First-principles data

CaMg3 (P63/mmc), (10-11) slab, 15.7 Å film by HISS -> work function 3.49 eV
Ba5GaMg4, (110)-oriented film, about 9 Å thick ({110} on the underlying cubic axes), with Sn for the outermost Ga by DFT-HSE06 -> work function 2.57 eV
TaZn3 (P63/mmc), (10-10) slab, 11.9 Å film by DFT-HSE06 -> work function 4.41 eV
Ag5In2Sn2 (P-1), (001) slab, 11.2 Å film by PBEsol+D3+SOC -> work function 4.14 eV